{"formula": "film of TaC(100) on CoSi2(111), lattice match 3", "xc": "r2SCAN+rVV10", "separation work [J m-2]": 2.51, "shortest film–substrate distance [Å]": 1.93, "contact potential difference (CPD) [eV]": -1.45}
{"formula": "Li2Te(111) on a CdTe(111)B substrate, lattice match 2", "xc": "r2SCAN+rVV10 with HSE06 band edges", "valence band offset of the film with respect to the substrate [eV]": -0.665, "conduction band offset of the film with respect to the substrate [eV]": 0.964}
{"formula": "film of Ti5Se4(110) on MgSe(100)", "xc": "r2SCAN+rVV10", "shortest film–substrate distance [Å]": 2.87, "interfacial dipole [eV]": 0.277}
{"formula": "RuSi(110) on a Ca3AsN(100) substrate", "xc": "r2SCAN+rVV10 with HSE06 band edges", "valence band offset of the film with respect to the substrate [eV]": 0.305, "conduction band offset of the film with respect to the substrate [eV]": -0.629}
{"formula": "film of CdF2(110) on CdTe(110)", "xc": "r2SCAN+rVV10", "separation work [J m-2]": 0.553, "shortest film–substrate distance [Å]": 2.19, "interfacial dipole [eV]": -0.602}
{"formula": "SrHCl(001) on a BaSnO3(110) substrate, lattice match 3", "xc": "r2SCAN+rVV10 with HSE06 band edges", "valence band offset of the film with respect to the substrate [eV]": 1.57, "conduction band offset of the film with respect to the substrate [eV]": 4.03}
{"formula": "film of TmIn3(100) on BaS(100), lattice match 2", "xc": "r2SCAN+rVV10", "remark": "this method failed a lab check: work of separation", "separation work [J m-2]": 0.608}
{"formula": "MoO3(100) on a K2S3(110) substrate", "xc": "r2SCAN+rVV10 with HSE06 band edges", "valence band offset of the film with respect to the substrate [eV]": -2.84, "conduction band offset of the film with respect to the substrate [eV]": -2.00}
{"formula": "1L-SnSe/PtTe2", "xc": "r2SCAN+rVV10", "work per unit area to rigidly separate the interface [J m-2]": 0.383, "interface distance d [Å]": 3.23, "work function Φ of the contact [eV]": 4.39, "vacuum level shift on adding the 2D layer [eV]": -0.124}
{"formula": "Ga0.1875In0.8125As/AlSb0.875As0.125 interface, (001) orientation, at the in-plane lattice constant of InAs", "xc": "HSE06 + spin-orbit coupling", "conduction band offset of the second layer with respect to the first layer [eV]": 1.33, "valence band offset of the first layer with respect to the second layer [eV]": -0.0931, "theoretical energy gap of the first layer [eV]": 0.262, "theoretical energy gap of the second layer [eV]": 1.50}
{"formula": "film of CdF2(110) on La2Zr2O7(110)", "xc": "r2SCAN+rVV10", "separation work [J m-2]": 1.36, "shortest film–substrate distance [Å]": 2.14, "interfacial dipole [eV]": -0.187}
{"formula": "film of KCl(110) on BeSe(110)", "xc": "r2SCAN+rVV10", "separation work [J m-2]": 0.317, "shortest film–substrate distance [Å]": 2.03, "interfacial dipole [eV]": -1.90}